Q: What does optB88-vdW on rev-vdW-DF2 geometries give for an ordered monolayer of C6H6O (R-OH → RO* + ½ H2, R = phenyl) on pristine Ru(0001) (3.97 molecules per nm², 2 per cell) (remark: not checked against measurements; noisy by about 0.05 eV)?
A: The substrate work function before coating is 5.33 eV.

Q: What does r2SCAN meta-GGA give for the B_Al–Si_Al center in AlN (charge -1) (remark: such values missed their lab check)?
A: The initial-state N 1s core-level shift ΔE_B with respect to the perfect crystal for the atom at 1.5 Å from the defect centre is -1.18 eV, the initial-state N 1s core-level shift ΔE_B with respect to the perfect crystal for the atom at 2.0 Å from the defect centre is -0.54 eV, the initial-state N 1s core-level shift ΔE_B with respect to the perfect crystal for the atom at 2.1 Å from the defect centre is -0.31 eV, the initial-state N 1s core-level binding-energy shift relative to the perfect crystal, averaged over 2 atoms 2.5 Å from the defect center is 0.27 eV, the initial-state N 1s core-level shift ΔE_B with respect to the perfect crystal for the atom at 2.9 Å from the defect centre is -0.57 eV and the initial-state N 1s core-level shift ΔE_B with respect to the perfect crystal for the atom at 3.4 Å from the defect centre is -0.62 eV.